Simulation summary

Calculations on Ca2CuN2 (space group I4/mmm) with OFR2 yield a density of states N(E) averaged over approximately E_F ± 0.2 eV of 0.692 states/eV per atom. Calculations on Hf3Te2 (space group #139) (+3% uniaxial strain along [100]) with DFT (LDA) yield a density of states N(E) averaged over approximately E_F ± 0.2 eV of 0.503 states/eV per atom, an elastic strain energy of 6.002 meV atom⁻¹ and a uniaxial stress (+ tensile, − compressive) of 3.016 GPa. With DFT (LDA), we obtain for Rh3Al5 (space group #35) (on the lattice of Ag3Al5) a density of states N(E) averaged over approximately E_F ± 0.2 eV of 0.517 states/eV per atom. With rMS-RPBEl, we obtain for MgYSn2 (space group #123) a density of states N(E) averaged over approximately E_F ± 0.2 eV of 0.462 states/eV per atom and a Fermi-surface average of v_F of 7.144 10⁵ m/s. With hybrid DFT (HSE06), we obtain for YFe2GeSi (space group I4mm) (remark: doubtful: the run may have ended in a false, metastable or unconverged electronic or spin state) a density of states N(E) averaged over approximately E_F ± 0.2 eV of 0.244 states/eV per atom, a near-E_F spin polarization of 32.07 % and a maximum local spin moment of 1.578 Bohr magnetons. With vdW-DF, we obtain for D019 Ti3In (space group P63/mmc) a density of states N(E) averaged over approximately E_F ± 0.2 eV of 0.999 states/eV per atom. Calculations on NiAu8 (space group #139) with DFT (LDA) yield a density of states N(E) averaged over approximately E_F ± 0.2 eV of 0.392 states/eV per atom. Calculations on CdI2-type PdTe2 with DFT (PBEsol) yield a density of states N(E) averaged over approximately E_F ± 0.2 eV of 0.486 states/eV per atom and a Fermi-surface average of v_F of 6.648 10⁵ m/s.